First-principles data

In5NAs3Sb in R3m, Te substituting for Sb, 1 in 4 | HSEsol | density of states within about 0.4 eV of the Fermi level: 0.054 states/eV per atom
Ca3Cu2O4Br2 in I4/mmm, neutral Ca interstitial, 33-atom cell | rVV10 | density of states within about 0.4 eV of the Fermi level: 0.131 states/eV per atom
SrMnP in P4/nmm | r²SCAN+rVV10 | density of states within about 0.4 eV of the Fermi level: 0.511 states/eV per atom | spin polarisation near the Fermi level: -32.97 % | largest spin moment on one atom: 2.134 μB
Ni$_6$CuGe in P$\bar{6}$m2 | r2SCAN | density of states within about 0.4 eV of the Fermi level: 0.943 states/eV per atom | spin polarisation near the Fermi level: -52.70 % | largest spin moment on one atom: 0.418 μB
ScRhGa5 in P4/mmm, Pd substituting for Rh, 1 in 4 | PBEsol | density of states within about 0.4 eV of the Fermi level: 0.304 states/eV per atom
RuI$_3$ in P6$_3$/mcm, Co incorporated on the Ru sublattice (Co$_{Ru}$), 1 of 6 replaced | rVV10 | density of states within about 0.4 eV of the Fermi level: 0.830 states/eV per atom | spin polarisation near the Fermi level: -6.43 % | net spin moment of the cell: 0.773 μB | largest spin moment on one atom: 0.447 μB
ordered HfGa$_{0.5}$Al$_{1.5}$ in R$\bar{3}$m, neutral Hf-on-Ga antisite (Hf$_{Ga}$), 24-atom simulation cell | rev-vdW-DF2 | density of states within about 0.4 eV of the Fermi level: 0.479 states/eV per atom
La$_8$AgSn$_2$ in C2/m | r²SCAN+rVV10 | density of states within about 0.4 eV of the Fermi level: 1.089 states/eV per atom
Heusler FeCo2Ge in Fm-3m, Cu substituting for Fe, 1 in 8 | PBEsol | density of states within about 0.4 eV of the Fermi level: 0.920 states/eV per atom | spin polarisation near the Fermi level: -56.76 % | net spin moment of the cell: 39.5 μB | largest spin moment on one atom: 2.871 μB
5H-CaAlSi, Sn incorporated on the Si sublattice (Sn$_{Si}$) (site 3 of 3), 1 of 20 replaced | PBEsol | density of states within about 0.4 eV of the Fermi level: 0.327 states/eV per atom
Ti6VMoC4 in R3m, neutral Ti vacancy (site 1 of 2), 24-atom cell | HISS | density of states within about 0.4 eV of the Fermi level: 0.397 states/eV per atom
SrNi$_2$Ge$_2$ in Fmmm | SOGGA | density of states within about 0.4 eV of the Fermi level: 0.655 states/eV per atom
IrCuAl2 in Cmme, Si substituting for Al (12-fold site), 1 in 24 | HSE06 | density of states within about 0.4 eV of the Fermi level: 0.107 states/eV per atom
SnGe$_3$CSi$_7$ in Cm | PBEsol | density of states within about 0.4 eV of the Fermi level: 0.131 states/eV per atom | energy of mixing from SnGe4Si7 and SnC4Si7 in the Cm structure: 80.50 meV/atom
ScNiPt$_3$Au in R3m | r2SCAN | density of states within about 0.4 eV of the Fermi level: 0.643 states/eV per atom | shear modulus (Hill average): 78.33 GPa | Young's modulus (Hill average): 207.6 GPa | Poisson's ratio (Hill average): 0.325 | longitudinal speed of sound in a polycrystal: 4.438 km/s | transverse speed of sound in a polycrystal: 2.258 km/s
Pt$_5$AgZn$_6$ in Cmmm, neutral Pt monovacancy (V$_{Pt}$) (site 1 of 3), 36-atom simulation cell | PBEsol | density of states within about 0.4 eV of the Fermi level: 0.241 states/eV per atom
MgPt5P in P4/mmm | PBEsol | density of states within about 0.4 eV of the Fermi level: 0.414 states/eV per atom
AlB2 in P6/mmm | r²SCAN+rVV10 | density of states within about 0.4 eV of the Fermi level: 0.117 states/eV per atom
Hf$_3$Sn$_5$B$_4$N$_4$ in Cm | r2SCAN | density of states within about 0.4 eV of the Fermi level: 0.285 states/eV per atom
La2BiO2 in I4/mmm, Cl substituting for O, 1 in 10 | LDA (remark: doubtful: the average over energy may be far from the value at the Fermi level itself, and can even change the other way) | density of states within about 0.4 eV of the Fermi level: 0.163 states/eV per atom
La3Ga3Al8 in Immm, Sn substituting for Ga (10-fold site), 1 in 9 | r2SCAN | density of states within about 0.4 eV of the Fermi level: 0.342 states/eV per atom
Ta$_2$NbSi$_2$ in P4/mbm, W incorporated on the Nb sublattice (W$_{Nb}$), 1 of 6 replaced | SOGGA | density of states within about 0.4 eV of the Fermi level: 0.555 states/eV per atom
Ti3Cu2Al in P4/mmm, neutral Al vacancy, 24-atom cell | r2SCAN | density of states within about 0.4 eV of the Fermi level: 1.165 states/eV per atom
CaPt$_6$B$_2$ in P$\bar{3}$1m, neutral Ca self-interstitial (Ca$_{i}$), 27-atom simulation cell | r²SCAN+SOC | density of states within about 0.4 eV of the Fermi level: 0.290 states/eV per atom